First-principles data

According to MACE-MPA-0 (machine-learned potential), HfO8Ti2Zr [P-1, triclinic] has a mixing enthalpy with respect to C2/m ZrTi3O8 and C2/m ZrHf3O8 of 11.32 meV per atom.